Computed values

Ti2FeAl3(10-10) in P6_3/mmc, No. 194, slab thickness = 13.1 Å by PBEsol+DMFT => largest long-lived d-shell local moment in the paramagnetic state 0.568 μB, largest instantaneous d-electron local moment 1.840 μB, m*/m_band 1.387
inverse Heusler Fe2CoSi(110), slab thickness = 7.8 Å by PBEsol+DMFT => largest long-lived d-shell local moment in the paramagnetic state 2.509 μB, largest instantaneous d-electron local moment 2.733 μB
NiBi2O6 in Pnnm, No. 58, neutral nickel-site vacancy, 36-atom supercell by PBEsol+DMFT => largest long-lived d-shell local moment in the paramagnetic state 0.535 μB, largest instantaneous d-electron local moment 1.248 μB
VSn2NbS8 in P2/m, Cl substituting for S (site 2 of 4), 1 in 16 by PBEsol+DMFT => largest long-lived d-shell local moment in the paramagnetic state 2.105 μB, largest instantaneous d-electron local moment 2.484 μB
Sr4RuGaO8 in Cmmm, No. 65 by PBEsol+DMFT (remark: not the ground state) => largest long-lived d-shell local moment in the paramagnetic state 2.343 μB, largest instantaneous d-electron local moment 2.659 μB
FePt4PdP in P4/mmm, No. 123 by PBEsol+DMFT (remark: not the ground state) => largest long-lived d-shell local moment in the paramagnetic state 3.090 μB, largest instantaneous d-electron local moment 3.188 μB
Fe2Pt in Fd-3m, No. 227 by PBEsol+DMFT => largest long-lived d-shell local moment in the paramagnetic state 2.161 μB, largest instantaneous d-electron local moment 2.554 μB
Ba2Ti2O5 in P4/mmm, No. 123, neutral barium-site vacancy (8-fold site), 36-atom supercell by PBEsol+DMFT => largest long-lived d-shell local moment in the paramagnetic state 0.231 μB, largest instantaneous d-electron local moment 1.291 μB
CaNiPt3O8 in R-3m, neutral O vacancy (next to 1 Ni and 2 Pt), 26-atom cell by PBEsol+DMFT => largest long-lived d-shell local moment in the paramagnetic state 1.901 μB, largest instantaneous d-electron local moment 1.928 μB
PtCu3 in Pm-3m, Co substituting for Pt, 1 in 8 by PBEsol+DMFT => largest long-lived d-shell local moment in the paramagnetic state 1.701 μB, largest instantaneous d-electron local moment 1.868 μB
CaCoF4 in I41/a, (001) surface, 5.5 Å film by PBEsol+DMFT => largest long-lived d-shell local moment in the paramagnetic state 2.933 μB, largest instantaneous d-electron local moment 2.945 μB
TaWV2S8 in P3m1, No. 156 by PBEsol+DMFT => largest long-lived d-shell local moment in the paramagnetic state 0.510 μB, largest instantaneous d-electron local moment 1.821 μB
Fe2Ni5 in C2/c, No. 15 by PBEsol+DMFT => largest long-lived d-shell local moment in the paramagnetic state 2.384 μB, largest instantaneous d-electron local moment 2.671 μB
WCr4Al in F-43m, No. 216 by PBEsol+DMFT => largest long-lived d-shell local moment in the paramagnetic state 0.164 μB, largest instantaneous d-electron local moment 1.920 μB
Co5NiSe8 in I-4m2 by PBEsol+DMFT => largest long-lived d-shell local moment in the paramagnetic state 0.525 μB, largest instantaneous d-electron local moment 1.576 μB
MoVS3Te in P3m1, No. 156, iodine substitutional on tellurium (next to 3 Mo), x_I = 25% by PBEsol+DMFT => largest long-lived d-shell local moment in the paramagnetic state 0.765 μB, largest instantaneous d-electron local moment 1.970 μB